| formula | symmetry | system | method | remark | result |
|---|---|---|---|---|---|
| HI/Rh(111) adsorption system | - | - | RPBE//rev-vdW-DF2 | the same calculation in rev-vdW-DF2 missed its lab check; some starts fell apart, so it may be short-lived | adsorption energy (negative if bound) -0.15 eV |
| gaseous W(NMe2) | - | name: (dimethylamido)tungsten | binary-encounter-Bethe (BEB) theory on Hartree-Fock orbitals with an ωB97M-V threshold | not checked against measurements; Hartree-Fock's electronic state may differ from DFT's | electron-impact ionization rate coefficient (Maxwellian electrons, kT = 2 eV) 1.6e-15 m³/s; electron-impact ionization rate coefficient (Maxwellian electrons, kT = 3 eV) 7.5e-15 m³/s; electron-impact ionization rate coefficient (Maxwellian electrons, kT = 5 eV) 3.2e-14 m³/s; electron-impact ionization rate coefficient (Maxwellian electrons, kT = 10 eV) 1.2e-13 m³/s |
| gas-phase dissociative electron attachment e⁻ + TaPhF4 → TaPhF3⁻ + F | - | - | B2GP-PLYP-D3(BJ)//ωB97X-D3(BJ) | not checked against measurements | thermochemical threshold energy at 0 K 4.81 eV |
| the gas-phase dissociative ionization e⁻ + ScH2(NH2) → ScH(NH2)⁺ (rearranged) + H + 2 e⁻ | - | - | r2SCAN-D4//ωB97X-D3(BJ) | not checked against measurements; a ground state's spin is unsure | thermochemical threshold energy at 0 K 9.40 eV |
| amorphous 1:1:2 indium-gallium-zinc oxide | - | O atom (bonded to 3 In; 2.87 Å from the defect) at an O vacancy (charge +2; the missing O was bonded to 3 In and 1 Zn; nearest metals In at 2.1 Å, In at 2.2 Å, Zn at 2.4 Å, In at 2.8 Å and Zn at 3.5 Å) | LAK on r2SCAN geometries | such values missed their lab check; a learned potential made the glass; includes a lasting rearrangement of the glass | quadrupole coupling C_Q of ¹⁷O 5.28 MHz |
| Ca2MgPt2 | No. 71 | r²SCAN geometry, a < b < c setting | PBEsol + Boltzmann transport with a constant mean free path | the same calculation in r2SCAN missed its lab check; a component's sign depends on the scattering that is assumed | ordinary weak-field Hall coefficient at 295 K (negative if electron-like) (field along a) 0.584 ×10⁻¹⁰ m³/C; ordinary weak-field Hall coefficient at 295 K (negative if electron-like) (field along b) -0.664 ×10⁻¹⁰ m³/C; ordinary weak-field Hall coefficient at 295 K (negative if electron-like) (field along c) -0.388 ×10⁻¹⁰ m³/C; ordinary weak-field Hall coefficient at 295 K (negative if electron-like) (averaged over directions) -0.156 ×10⁻¹⁰ m³/C |
| Si(100)-(2×1), with one H on each dimer atom | - | HfCl4 adsorbed, 1.18 nm² cell, gas at 10 Pa | transition-state theory on rev-vdW-DF2//r2SCAN+rVV10 | not checked against measurements | log10 of the equilibrium fractional coverage by the intact molecule, ignoring reactions (250 °C) -9.1 |
| the gas-phase dissociative ionization e⁻ + RuI(CO) → Ru(CO)⁺ + I + 2 e⁻ | - | - | PBE0-D3(BJ)//ωB97X-D3(BJ) | not checked against measurements; a ground state's spin is unsure | thermochemical threshold energy at 0 K 10.10 eV |
| gaseous Zn(OEt)2⁺ | - | doublet, cation of: diethoxozinc | ωB97X-D3(BJ) | - | Hirshfeld charge on the Zn atom 0.72 e; least positive Hirshfeld charge on one ethoxo ligand -0.13 e; most positive Hirshfeld charge on one ethoxo ligand 0.41 e; Hirshfeld spin population on the Zn atom 0.02; lowest Hirshfeld spin population on one ethoxo ligand 0.03; highest Hirshfeld spin population on one ethoxo ligand 0.95 |
| wurtzite beryllium oxide | - | H at an interstitial site next to H at an interstitial site, charge 0, atom: Be with 1 H at 1.61 Å and 4 O at 1.62 to 1.72 Å, 1.6 Å from the defect | r2SCAN ΔSCF | such values missed their lab check, which had only other elements | core-level Be 1s binding-energy shift (relative to the perfect crystal) 0.47 eV; initial-state part of the Be 1s shift (relative to the perfect crystal) 0.62 eV; final-state (screening) part of the Be 1s shift (relative to the perfect crystal) -0.15 eV |
| polar orthorhombic (Pca21) HfO2 with Gd on 12.5% of the cation sites and compensating vacancies on 3.12% of the O sites | - | (001) film at -2% biaxial strain, one quasi-random Hf28Gd4O62 cell | r2SCAN+rVV10 | - | density 10.355 g/cm³; effective polar phonon frequency 305 cm-1 |
| an antiparallel bilayer of PtSe2 sliding from AbC AcB to AbC BaC stacking | - | under a vertical pressure of 8 GPa, sites lettered from the bottom, anions in capitals | r2SCAN+rVV10 | this method missed its lab check | width of a shear domain wall (Frenkel-Kontorova model) 1.66 nm |
| surface step WF* + H* → W* + HF* on a W(110) surface | - | - | harmonic transition-state theory on RPBE//rev-vdW-DF2 | probably too high; only an estimate, as no saddle converged | log10 of the forward rate constant in s⁻¹ (200 °C, per site at unit coverages) -11.1; log10 of the forward rate constant in s⁻¹ (300 °C, per site at unit coverages) -6.5; log10 of the forward rate constant in s⁻¹ (400 °C, per site at unit coverages) -3.3; log10 of the backward rate constant in s⁻¹ (300 °C, per site at unit coverages) 13.1 |
| gas-phase dissociative electron attachment e⁻ + GeMe3(SiCl3) → GeMe3 + SiCl3⁻ | - | - | r2SCAN-D4//ωB97X-D3(BJ) | not checked against measurements | thermochemical threshold energy at 0 K 0.43 eV |
| Hf0.5Zr0.5O2 (polar orthorhombic Pca2₁) doped with Mg on 3.12% of the cation sublattice and charge-balanced by vacancies on 1.56% of O sites | - | in-plane cell vectors of the polar phase's (111) plane scaled by 0% biaxial strain, own orientation of lowest energy, one special quasi-random Zr16Hf15MgO63 cell | r2SCAN | not checked against measurements | shortest edge of the pseudocubic cell 5.057 Å; middle edge of the pseudocubic cell 5.087 Å; longest edge of the pseudocubic cell 5.259 Å |
| alpha-quartz silica | - | Nb atom occupying a Si lattice site, net magnetization 2 μB (q = -1), 1 μB (q = -2) | HSE06 | a lower electronic state was found; such energies were too low in their lab check | vertical photoionization energy (electron release from charge -2) 4.06 eV; vertical emission energy if radiative (hole capture at charge -2) 3.77 eV |
| the reaction CH3CH2CH2CH* → CH3CH2CH2C* + H* on Al-terminated θ-CuAl2(001) | - | - | harmonic transition-state theory on rev-vdW-DF2 | this method missed its lab check on barriers; the surface itself rearranges | log10 of the forward rate constant in s⁻¹ (200 °C) 0.5; log10 of the forward rate constant in s⁻¹ (300 °C) 2.7; log10 of the forward rate constant in s⁻¹ (400 °C) 4.4; log10 of the backward rate constant in s⁻¹ (300 °C, per site at unit coverages) 5.0 |
| reaction Mo(N(CH3)2)4* → Mo(N(CH3)2)3* + N(CH3)2* on Mo(110) precovered with 11.4 O per nm² | - | slab cell with a surface area of 1.75 nm² | harmonic transition-state theory on r2SCAN+rVV10//rev-vdW-DF2 | the same calculation in rev-vdW-DF2 missed its lab check on clean surfaces' barriers; the layer has a lower arrangement that the search missed; the saddle has no imaginary mode on a rigid slab; the layer rearranges into a higher form than its reference, and a lower one may exist; getting through the layer probably has a higher barrier; may be too fast, as any rise to the separated fragments isn't counted | log10 of the reaction probability per collision from the gas (300 °C, if the layer doesn't block it) 0.0 |
| NiAl (CsCl structure) Σ3 (112)[1-10] STGB containing interstitial N | - | areal solute density 4.98 atoms/nm² | LAK + Landauer transport | the same calculation in r2SCAN missed its lab check on pure metals' clean boundaries | specific resistance added to the clean boundary's 0.646 fΩ m²; specific resistance 0.951 fΩ m²; mean electron reflection probability 49.8 %; Landauer conductance per area 0.5238 ×10¹⁵ S/m² |
| reaction CH3CH(CH3)NCH(O)CHNCH(CH3)CH3* → iPr-dad* + O* on Ni(111) | - | iPr-dad: 1,4-diisopropyl-1,4-diazabutadiene | RPBE//rev-vdW-DF2 | - | activation barrier from the adsorbed reactant 0.63 eV |
| gaseous Hf(OtBu)4 | - | name: tetrakis(tert-butoxo)hafnium | ωB97M-V without VV10//ωB97X-D3(BJ) | not checked against measurements | mean static electronic polarizability 38.0 Å³ |
| CaPd2P2 | No. 139 | relaxed using the r2SCAN functional | HSE06 | - | product ρλ of resistivity and mean free path (constant mean free path, along a) 16.3 ×10⁻¹⁶ Ω m²; product ρλ of resistivity and mean free path (constant mean free path, along c) 9.84 ×10⁻¹⁶ Ω m²; product ρλ of resistivity and mean free path (constant mean free path, from the conductivity's mean over directions) 13.4 ×10⁻¹⁶ Ω m² |
| the reaction SiH3OC(CH3)(CHC(CH3)(O))* → acac* + SiH3* on Co/Si-terminated CoSi(100) | - | acac: acetylacetonate | rev-vdW-DF2 | not checked against measurements; a lower, chelated state may have been missed | reaction energy (each species adsorbed separately) 0.14 eV |
| gas-phase EI fragmentation pathway MnOF2 + e⁻ → MnF2 + O⁺ + 2e⁻ | - | - | r2SCAN-D4//ωB97X-D3(BJ) | not checked against measurements; the double hybrid and the other functionals disagree | thermochemical threshold energy at 0 K 17.21 eV |
| 2H-MoS2 | P63/mmc | La on Mo's site | r2SCAN+rVV10 with HSE06 band edges | the carriers may be the host's own; not converged with the cell's size; this method missed its lab check on levels | zero phonon line (electron capture at charge 0) 1.06 eV; relaxation energy (electron capture at charge 0) 0.02 eV; emission width at 300 K (electron capture at charge 0) 0.07 eV |
| amorphous Al2O3 surface with an F coverage of 7.2 nm⁻² | - | reaction Al(NH3)2* + 3 F* → Al vacancy + AlF3(NH3)2(g) at a top Al atom (originally bonded to 2 O and 2 F), 1.11 nm² slab cell | rev-vdW-DF2//r2SCAN+rVV10 | not checked against measurements; a state may be metastable; one patch of a glass that a learned potential made; the surface is metastable, as it has a lower form | desorption energy of the etch product 2.60 eV |
| low-density a-InGaZnO4 model with ρ = 5.53 g·cm⁻³ | - | O atom (bonded to 2 In and 2 Zn at 1.97 to 2.18 Å), defect-free, melt-quenched sample 2 | r2SCAN with semicore states | such values missed their lab check; a learned potential made the glass; the sign means little, as η is near 1 | quadrupole coupling C_Q of ¹⁷O -2.70 MHz |
| Si3Ge (P-4m2) containing 1.5×10²¹ Al atoms/cm³ in place of 4.17% of the Si atoms | - | ordered alloy, periodic array of neutral dopants, site beside 2 Si and 2 Ge, at the undoped r2SCAN lattice, site symmetry mm2, no spin-orbit coupling | LAK on r2SCAN geometries | the same calculation in HSE06 missed its lab check; another form is close in energy, and other methods may prefer it | optical effective mass (undoped host with as many holes in rigid bands) 0.389 m_e; unscreened plasma energy (undoped host with as many holes in rigid bands) 2.31 eV |
| clean ruthenium (0001) versus OH-terminated amorphous SiO2 (4.1 OH/nm²) | - | initial uptake of tricarbonyl(1,3-cyclohexadiene)ruthenium after the inhibitor (dimethylamino)trimethylsilane (100 Pa; a full layer wherever it stays), precursor pressure of 10 Pa | transition-state theory on rev-vdW-DF2//r2SCAN+rVV10 (no better than guessing on published processes) | this method missed its lab check on sticking probabilities; first steps on ideal surfaces, not a film's selectivity; one patch of a glass that a learned potential made; the limits are for a further step that takes 1 s or no time; the slab has a lower form; this approach missed its lab check on selectivity; uptake on Ru(0001) is rough; uptake on SiO2 is rough | lower limit of log10 of the uptake rate on Ru(0001) over that on SiO2 (150 °C) 22.5; lower limit of log10 of the uptake rate on Ru(0001) over that on SiO2 (250 °C) 17.8; upper limit of log10 of the uptake rate on Ru(0001) over that on SiO2 (150 °C) 53.6; upper limit of log10 of the uptake rate on Ru(0001) over that on SiO2 (250 °C) 43.3 |
| the gas-phase dissociative ionization e⁻ + GeOCl2 → GeOCl⁺ + Cl + 2 e⁻ | - | - | CCSD(T)//ωB97X-D3(BJ) | not checked against measurements | thermochemical threshold energy at 0 K 12.73 eV |
| Ti(NH)F2* dissociation to Ti(NH)F* + F* on the TiN(100) surface exposing both N and Ti | - | - | r2SCAN+rVV10//rev-vdW-DF2 | this method puts whole depositions too far uphill | reaction energy (each species adsorbed separately) 0.77 eV |
| indium zinc oxide (amorphous, 1 In per 1 Zn) | - | O atom (neighbours Zn at 1.98 Å (which has 4 O), Zn at 1.99 Å (4 O), In at 2.12 Å (6 O), In at 2.38 Å (6 O)), quenched, defect-free, sample ID 3, 1 eV broadening applied, energy calibrant: measured ZnO peak | LAK with a full core hole on r2SCAN geometries | not checked against measurements; a learned potential made the glass | peak cross-section of the O K-edge absorption (1st of 2 peaks) 1.23 Mb; peak cross-section of the O K-edge absorption (2nd of 2 peaks) 0.70 Mb |